Simulation summary

Within DFT-PBEsol, Mn6SiSnC2 (space group P4/mmm) (+2.4% biaxial strain in the (001) plane, other dimensions held) (remark: doubtful) is found to have a total energy per atom referenced to zero strain of 22.64 meV per atom.
Ge3Si (space group P6_3mc, no. 186) (-2.4% biaxial strain in the (0001) plane) was studied in revTPSS, where its total energy per atom referenced to zero strain equals 15.50 meV per atom and its mean biaxial stress (tension positive) equals -4.832 GPa.